PET-OMat-S (machine-learned potential) run on Heusler MgNi2Sb finished: shear modulus (Hill average) = 35.82 GPa, Young's modulus (Hill average) = 97.08 GPa, elastic constant C11 = 130.7 GPa, elastic constant C12 = 102.1 GPa, elastic constant C44 = 65.02 GPa, Poisson's ratio (Hill average) = 0.355
SevenNet-0 (machine-learned potential) run on tetragonal Lu2SbO2 (I4/mmm, tetragonal) finished: shear modulus (Hill average) = 22.04 GPa, Young's modulus (Hill average) = 59.46 GPa, elastic constant C11 = 125.8 GPa, elastic constant C12 = 97.54 GPa, elastic constant C13 = 30.57 GPa, elastic constant C33 = 75.83 GPa
PET-OMAD-S (machine-learned potential) run on rhombohedral ordered InP0.4As0.4Sb0.2 (R3m, rhombohedral) finished: shear modulus (Hill average) = 24.46 GPa, Young's modulus (Hill average) = 63.69 GPa, elastic constant C11 = 90.08 GPa, elastic constant C12 = 37.35 GPa, elastic constant C13 = 31.68 GPa, elastic constant C33 = 100.8 GPa
PET-OMat-S (machine-learned potential) run on MgCoFe2B (P4/mmm) (remark: doubtful: the cell is unstable against strain in DFT) finished: shear modulus (Hill average) = 72.42 GPa, Young's modulus (Hill average) = 184.1 GPa, elastic constant C11 = 300.5 GPa, elastic constant C12 = 39.71 GPa, elastic constant C13 = 55.04 GPa, elastic constant C33 = 304.1 GPa
EAM (force field) run on trigonal Ta3Co2Mo4 (P-3m1, trigonal) finished: shear modulus (Hill average) = 80.42 GPa, Young's modulus (Hill average) = 211.8 GPa, elastic constant C11 = 310.8 GPa, elastic constant C12 = 141.3 GPa, elastic constant C13 = 127.7 GPa, elastic constant C33 = 321.6 GPa
MACE-MPA-0 (machine-learned potential) run on CoPt6In (P4/mmm) (remark: not the ground state) finished: shear modulus (Hill average) = 66.97 GPa, Young's modulus (Hill average) = 181.7 GPa, elastic constant C11 = 275.4 GPa, elastic constant C12 = 180.1 GPa, elastic constant C13 = 180.2 GPa, elastic constant C33 = 267.6 GPa
WC run on orthorhombic ordered Sr0.75Ca0.25O (Cmmm, orthorhombic) finished: shear modulus (Hill average) = 65.99 GPa, Young's modulus (Hill average) = 162.2 GPa, Poisson's ratio (Hill average) = 0.229, longitudinal speed of sound in a polycrystal = 6.306 km/s, transverse speed of sound in a polycrystal = 3.737 km/s
PET-MAD-S 1.6 (machine-learned potential) run on Be8HfSc3 (Fmmm) finished: shear modulus (Hill average) = 58.83 GPa, Young's modulus (Hill average) = 144.2 GPa, Poisson's ratio (Hill average) = 0.225, longitudinal speed of sound in a polycrystal = 6.578 km/s, transverse speed of sound in a polycrystal = 3.917 km/s, elastic Debye temperature = 536.8 K